Calculations on CrMnRuSb (#216) with DFT-PBEsol (remark: doubtful) yield a C12 of 148.2 GPa, a C44 of 115.1 GPa, a largest atomic spin magnetic moment of 3.196 μ_B, a νH of 0.298, a polycrystalline longitudinal sound velocity of 5.587 km s⁻¹ and a S-wave velocity of the polycrystalline material of 2.995 km s⁻¹. With DFT-PBEsol, we obtain for Cr3Ru (#123) a C12 of 161.9 GPa, a C13 of 192.4 GPa, a C33 of 431.4 GPa, a C44 of 122.0 GPa, a largest atomic spin magnetic moment of 0.601 μ_B and a νH of 0.299. Calculations on CoGaMo (#107) with DFT-PBEsol yield a C12 of 143.7 GPa, a C13 of 189.2 GPa, a C33 of 258.4 GPa, a C44 of 146.0 GPa, a largest atomic spin magnetic moment of 0.275 μ_B and a νH of 0.312. With DFT-PBEsol, we obtain for CoAg2Cu (R3m) a C12 of 121.6 GPa, a C13 of 91.50 GPa, a C33 of 228.7 GPa, a C44 of 37.42 GPa, a largest atomic spin magnetic moment of 1.721 μ_B and a νH of 0.351. Calculations on GaMnPd2 (#139) with DFT-PBEsol yield a C12 of 153.3 GPa, a C13 of 144.0 GPa, a C33 of 223.6 GPa, a C44 of 81.89 GPa, a largest atomic spin magnetic moment of 3.740 μ_B and a νH of 0.342. With DFT-PBEsol, we obtain for CoPdPt2 (#166) a C12 of 179.2 GPa, a C13 of 154.4 GPa, a C33 of 403.4 GPa, a C44 of 76.70 GPa, a largest atomic spin magnetic moment of 2.022 μ_B and a νH of 0.322. Calculations on Al2FeRh (#123) with DFT-PBEsol yield a C12 of 145.1 GPa, a C13 of 133.7 GPa, a C33 of 349.0 GPa, a C44 of 134.8 GPa, a largest atomic spin magnetic moment of 0.403 μ_B and a νH of 0.255. Calculations on AlFeMnV (#216) with DFT-PBEsol yield a C12 of 152.0 GPa, a C44 of 138.8 GPa, a largest atomic spin magnetic moment of 0.805 μ_B, a νH of 0.264, a polycrystalline longitudinal sound velocity of 7.600 km s⁻¹ and a S-wave velocity of the polycrystalline material of 4.306 km s⁻¹. With DFT-r2SCAN, we obtain for CoMoNb2 (#225) a C12 of 140.2 GPa, a C44 of 82.00 GPa, a largest atomic spin magnetic moment of 1.485 μ_B, a νH of 0.314, a polycrystalline longitudinal sound velocity of 5.896 km s⁻¹ and a S-wave velocity of the polycrystalline material of 3.070 km s⁻¹. With DFT-PBEsol, we obtain for FeTa2V (#123) a C12 of 179.7 GPa, a C13 of 153.5 GPa, a C33 of 355.2 GPa, a C44 of 85.00 GPa, a largest atomic spin magnetic moment of 0.463 μ_B and a νH of 0.328. Calculations on Au3Mn (#139) with DFT-PBEsol yield a C12 of 147.3 GPa, a C13 of 145.4 GPa, a C33 of 185.1 GPa, a C44 of 55.86 GPa, a largest atomic spin magnetic moment of 4.077 μ_B and a νH of 0.401. Calculations on CoIr (#141) with DFT-PBEsol yield a C12 of 229.8 GPa, a C13 of 219.2 GPa, a C33 of 542.1 GPa, a C44 of 229.4 GPa, a largest atomic spin magnetic moment of 0.826 μ_B and a νH of 0.251. Calculations on AgCoRu2 (#156) with DFT-r2SCAN yield a C12 of 186.2 GPa, a C13 of 104.4 GPa, a C33 of 314.8 GPa, a C44 of 56.24 GPa, a largest atomic spin magnetic moment of 1.921 μ_B and a νH of 0.328. With DFT-PBEsol, we obtain for CuNi2Ru (#160) a C12 of 185.6 GPa, a C13 of 133.9 GPa, a C33 of 399.2 GPa, a C44 of 90.27 GPa, a largest atomic spin magnetic moment of 0.306 μ_B and a νH of 0.317. Calculations on Co2NiPd (#119) with DFT-PBEsol yield a C12 of 185.4 GPa, a C13 of 182.0 GPa, a C33 of 315.7 GPa, a C44 of 140.4 GPa, a largest atomic spin magnetic moment of 1.816 μ_B and a νH of 0.306. Calculations on Cu2NiRh (#119) with DFT-PBEsol yield a C12 of 178.8 GPa, a C13 of 181.3 GPa, a C33 of 269.3 GPa, a C44 of 112.8 GPa, a largest atomic spin magnetic moment of 0.550 μ_B and a νH of 0.339.